Simulation summary

HSE gives a Ni atom occupying a Si site in Hf16.67O66.67Si16.67 glass (mean of the individual site values) (remark: this method missed its lab check; a learned potential made the glass; only 2 of 6 sites gave a value) a vertical transition level (0 → +1) relative to the valence band maximum of -0.26 eV and a vertical trap depth below the conduction band edge for q = 0 → +1 of 6.22 eV.

HSE predicts that an I atom occupying an O site in O66.67Si33.33 glass (mean of the individual site values) (remark: this method missed its lab check; a learned potential made the glass; HSE06 spreads holes too much in silica; only 1 of 6 sites gave a value) has a vertical transition level (0 → +1) relative to the valence band maximum of 2.19 eV, a vertical trap depth below the conduction band edge for q = 0 → +1 of 5.28 eV, a vertical transition level (0 → -1) relative to the valence band maximum of 6.95 eV and a vertical trap depth below the conduction band edge for q = 0 → -1 of 0.53 eV.

HSE gives a Se atom occupying an Al site in Al20La20O60 glass (mean of the individual site values) (remark: this method missed its lab check; a learned potential made the glass) a vertical transition level (0 → +1) relative to the valence band maximum of 0.65 eV and a vertical trap depth below the conduction band edge for q = 0 → +1 of 4.62 eV.

HSE predicts that a Ru atom occupying a Si site in Si0.4286N0.5714 glass (mean of the individual site values) (remark: this method missed its lab check in oxides; a learned potential made the glass) has a vertical transition level (+1 → 0) relative to the valence band maximum of 1.49 eV, a vertical trap depth below the conduction band edge for q = +1 → 0 of 2.72 eV, a vertical transition level (0 → +1) relative to the valence band maximum of 0.06 eV and a vertical trap depth below the conduction band edge for q = 0 → +1 of 4.10 eV.